First-principles data

Al<sub>2</sub>Au<sub>7</sub>Mg (I4/mmm, tetragonal) | DFT (PBEsol) (remark: without LO-TO splitting) | maximum zone-center phonon frequency (no LO-TO splitting): 300 1/cm
LiSr2Fe2N3 (C2/c), neutral N vacancy (3-fold site), 32-atom cell, from the pure elements | SOGGA (remark: doubtful: it includes the strain energy of another functional's geometry) | energy of formation: 2.71 eV